| crystal | symmetry | case | theory | volume [Å³ per atom] |
|---|---|---|---|---|
| Ca₂MgTl₄Al₂ | P-1 | P-1-ordered, unlike-pair fraction 33% | GGA-PBEsol | 24.8 |